DFT results

[DFT-r2SCAN] BaCu2HfS4 (I222), +2.4% uniaxial strain along [100]: volume = 24.2 Å³/atom
[B1WC] In3GaAs3Sb (R3m): computed smallest direct gap = 0.269 eV
[DFT-HSE06] iron chromium sulfide (C2/m), -0.8% biaxial strain in the (001) plane: computed band gap = 0.00 eV
[DFT-r2SCAN] Ta3W5 (Im-3m): density of states within about 0.2 eV of the Fermi level = 0.499 states/eV per atom
[DFT (LDA)] LaCoP (I41md): volume = 18.0 Å³/atom
[vdW-DF2] L10 NiFe, +0.5% biaxial strain in the (110) plane: density of states within about 0.2 eV of the Fermi level = 0.699 states/eV per atom, spin polarisation near the Fermi level = -49.46 %, largest spin moment on one atom = 2.652 μB, energy relative to the unstrained cell = 0.303 meV/atom, mean in-plane stress, positive in tension = 0.805 GPa; vs measured: unstrained Fe0.5Ni0.5 (alloy, Fm-3m): ordered moment = 2.54 μB (single crystal, for Fe, 300 K, disordered, neutron scattering)
[HSE06+BSE] InGaAl2O6 (R-3), -1% uniaxial strain along [0001]: refractive index at 589 nm with excitons = 1.949
[PET-OMat-S (machine-learned potential)] RuW2AlN4 (P3m1): energy of formation = -0.32 eV/atom
[PET-OMat-S+D3(BJ) (machine-learned potential)] Ga2TeS (P-3m1) (remark: without LO-TO splitting): top optical phonon = 301 cm-1
[DFT-PBEsol] VMo (Pm-3m): energy of formation = -0.13 eV/atom
[r2SCAN+D3(BJ)] AgBrCl (P21/m), +2% uniaxial strain along [010] (remark: without LO-TO splitting): top optical phonon = 236 cm-1
[DFT-HSE06] Gd5ScTeO12 (P1): computed band gap = 4.66 eV
[rVV10] Hf3S2Se2Te2 (P3m1): lowest optical phonon at the zone centre (negative if imaginary) = 16.59 cm⁻¹
[DFT (LDA)] Zr3ZnN (Pm-3m), on the lattice of Ti3ZnN: density of states within about 0.2 eV of the Fermi level = 0.463 states/eV per atom
[MACE-MPA-0+D3(BJ) (machine-learned potential)] beryllium sulphide (R-3m): highest zone-centre vibration of the computed cell = 643.3 cm⁻¹
[SevenNet-l3i5 (machine-learned potential)] LaPdAu2 (R3m) (remark: without LO-TO splitting): top optical phonon = 133 cm-1
[DFT-HSE06] CsK2F3 (P-3m1): computed smallest direct gap = 7.787 eV
[SOGGA] YTiInGa (F-43m), on the lattice of YScInGa: net moment = 0.28 μB/atom
[DFT-HSE06] vanadium(III) chloride (R-3c): net moment = 0.50 μB/atom
[DFT-PBEsol] NbMo4 (R-3m): volume = 15.7 Å³/atom
[HISS] ordered HgS0.4Te0.6 (I-4m2): computed smallest direct gap = 0.175 eV
[DFT-HSE06] CsKCdO2 (C2/m): energy of formation = -1.02 eV/atom
[DFT-HSE06] MoRh2 (Cmcm), on the lattice of MoPd2: computed band gap = 0.00 eV; vs measured: unstrained MoRh2 (ε, hexagonal, P63/mmc): band gap = 0 eV (a metal, no gap)
[r2SCAN+D3(BJ)] Na2HfI6 (R-3) (remark: without LO-TO splitting): top optical phonon = 168 cm-1